DFT results

Crystal & Space group & System & Theory & Result \\
\hline
Ca4Ir4Ru3Au & P2/m & - & PET-OMat-S (machine-learned potential) & formation energy from the elements -0.26 eV atom⁻¹ \\
monoclinic PtZr$_{2}$Si$_{2}$ & No. 12 & titanium incorporated on the zirconium sublattice (TiZr), 1 out of 14 & r²SCAN & unit-cell parameter a 6.583 Å; unit-cell edge length b 8.231 Å; lattice parameter c 3.792 Å; mean distance between the dopant and its 15 nearest neighbours 3.065 Å; atomic volume change ΔΩ/Ω$_{0}$ -0.743 % \\
hexagonal In$_{2}$FeTi$_{6}$ & No. 189 & neutral native titanium interstitial ($\mathrm{Ti_{i}}$), 27 atoms per supercell & LAK & near-Fermi-level density of states (DOS, window half-width ≈ 0.4 eV) 0.988 states/eV per atom \\
(0 0 1)-oriented orthorhombic GaPd$_{2}$Y surface & No. 62 & 8.3 Å thick film & r²SCAN & mean nearest-neighbour distance 2.619 Å; film thickness measured between the outermost atomic centers 7.335 Å; separation of the closest pair of atoms 2.484 Å \\
(1 1 0)-oriented tetragonal Al$_{4}$Pd$_{3}$Mn surface & No. 123 & 8.4 Å thick film & r²SCAN & near-Fermi-level density of states (DOS, window half-width ≈ 0.2 eV) 0.399 states/eV per atom; spin polarization near the Fermi level -22.07 %; highest spin moment of any atom 3.851 μB \\
monoclinic V$_{4}$Hg$_{3}$ZnO$_{14}$ & No. 5 & - & r²SCAN & volume per atom 14.1 Å^3/atom \\
(11$\bar{2}$0)-oriented rhombohedral NiS surface & - & 14.1 Å thick film & GGA-PBEsol & near-Fermi-level density of states (DOS, window half-width ≈ 0.2 eV) 0.433 states/eV per atom \\
(1 0 0)-oriented tetragonal MoCs$_{2}$OBr$_{5}$ surface & No. 107 & 7.5 Å thick film & r2SCAN+D3(BJ) & E$_{vac}$ − E$_{CBM}$ 4.41 eV \\